Simulation summary

orthorhombic NbTe5 in Cmcm, no. 63 was studied in vdW-DF-cx, where its ΔHf equals -0.2 eV per atom.